InGaSbAs (space group Cc) | HSE06 hybrid DFT | ΔE_mix vs. I-42d InGaAs₂ and I-42d InGaSb₂: 14.15 meV per atom